Computed values

* amorphous In-Zn oxide (In:Zn = 1:1), mean spectrum of 56 random O atoms, defect-free, 1 eV broadening, energy scale calibrated to ZnO's measured peak: LAK with a full core hole on r²SCAN geometries (remark: not checked against measurements; a learned potential made the glass) O K-edge XAS peak cross-section (1st of 2 peaks) 0.89 Mb, X-ray absorption cross-section σ at the 2nd of 2 O K-edge peaks 0.72 Mb
* amorphous In-Zn oxide (In:Zn = 2:1), O atom (of a hydroxyl; neighbours In at 2.17 Å (which has 5 O), In at 2.19 Å (6 O); H at 0.991 Å; 0.99 Å from the defect) at interstitial H (charge +1; as a hydroxyl; nearest metals In at 2.4 Å, In at 2.7 Å, In at 2.8 Å, In at 2.9 Å and In at 3.3 Å), 1 eV broadening, energy scale calibrated to ZnO's measured peak: r²SCAN with a full core hole (remark: not checked against measurements; a learned potential made the glass) O K-edge XAS peak cross-section (1st of 2 peaks) 1.05 Mb, X-ray absorption cross-section σ at the 2nd of 2 O K-edge peaks 1.05 Mb
* amorphous Ga-Zn-O with Ga:Zn = 5:1, O atom (neighbours Ga at 1.85 Å (which has 4 O), Ga at 1.87 Å (5 O), Zn at 2.08 Å (4 O)), sample 2, generated by quenching, no defect introduced, smeared by 1 eV, energy axis anchored to the peak position measured for ZnO: r²SCAN with a full core hole (remark: not checked against measurements; a learned potential made the glass) O K-edge XAS peak cross-section (1st of 2 peaks) 1.29 Mb, X-ray absorption cross-section σ at the 2nd of 2 O K-edge peaks 1.09 Mb
* amorphous In-Ga oxide (In:Ga = 1:1), O atom (neighbours Ga at 1.82 Å (which has 4 O), In at 2.07 Å (5 O), In at 2.09 Å (6 O)), defect-free, quenched sample 7, 1 eV broadening, energy scale calibrated to ZnO's measured peak: r²SCAN with half a core hole (remark: not checked against measurements; a learned potential made the glass) O K-edge XAS peak cross-section (1st of 4 peaks) 0.87 Mb, X-ray absorption cross-section σ at the 2nd of 4 O K-edge peaks 0.97 Mb, O K-edge XAS peak height (absolute cross section, 3rd of 4 peaks) 0.39 Mb, O K-edge XAS peak cross-section (peak 4 of 4) 0.41 Mb
* amorphous In-Ga-Zn oxide (In:Ga:Zn = 2:2:1), O atom (of a hydroxyl; neighbours Ga at 1.86 Å (which has 4 O), In at 2.09 Å (6 O); H at 1.034 Å; 1.03 Å from the defect) at interstitial H (charge +1; as a hydroxyl; nearest metals Ga at 2.5 Å, Ga at 2.5 Å, In at 2.6 Å, Ga at 2.7 Å and In at 3.1 Å), 1 eV broadening, energy scale calibrated to ZnO's measured peak: r²SCAN with half a core hole (remark: not checked against measurements; a learned potential made the glass) O K-edge XAS peak cross-section (1st of 3 peaks) 0.97 Mb, X-ray absorption cross-section σ at the 2nd of 3 O K-edge peaks 1.10 Mb, O K-edge XAS peak height (absolute cross section, 3rd of 3 peaks) 1.18 Mb
* amorphous mixed oxide of indium, gallium and zinc in the atomic proportions 1:4:1, O atom (neighbours Ga at 1.83 Å (which has 4 O), Ga at 1.87 Å (4 O), Ga at 2.02 Å (6 O); 3.39 Å from the defect) at an O vacancy (charge +2; the missing O was bonded to 1 In and 2 Ga; nearest metals Ga at 2.6 Å, In at 2.7 Å, Ga at 3.1 Å, Ga at 3.3 Å and Zn at 3.4 Å), 1 eV smearing, energy calibration from the experimental ZnO peak position: r²SCAN with a full core hole (remark: not checked against measurements; a learned potential made the glass; includes a lasting rearrangement of the glass) O K-edge XAS peak cross-section (1st of 2 peaks) 1.32 Mb, X-ray absorption cross-section σ at the 2nd of 2 O K-edge peaks 1.01 Mb
* amorphous In-Ga-O with In:Ga = 1:2, O atom (neighbours Ga at 1.81 Å (which has 4 O), Ga at 1.88 Å (5 O), In at 2.14 Å (6 O)), sample 6, generated by quenching, no defect introduced, smeared by 1 eV, energy axis anchored to the peak position measured for ZnO: r²SCAN with a full core hole (remark: not checked against measurements; a learned potential made the glass) O K-edge XAS peak cross-section (1st of 3 peaks) 1.25 Mb, X-ray absorption cross-section σ at the 2nd of 3 O K-edge peaks 0.65 Mb, O K-edge XAS peak height (absolute cross section, 3rd of 3 peaks) 0.78 Mb
* amorphous mixed oxide of indium, gallium and zinc in the atomic proportions 3:1:1, O atom (neighbours Ga at 1.85 Å (which has 4 O), Ga at 1.88 Å (5 O), Ga at 1.99 Å (5 O)), sample 7, generated by quenching, no defect introduced, smeared by 1 eV, energy axis anchored to the peak position measured for ZnO: r²SCAN with half a core hole (remark: not checked against measurements; a learned potential made the glass) O K-edge XAS peak cross-section (1st of 2 peaks) 1.27 Mb, X-ray absorption cross-section σ at the 2nd of 2 O K-edge peaks 0.81 Mb